AgLa2Mg3 (No. 25) by HSE06 → volume 27 Å³ per atom
Cu2SbTe (No. 187) by r²SCAN → phonon-limited resistivity at 300 K 15 μΩ cm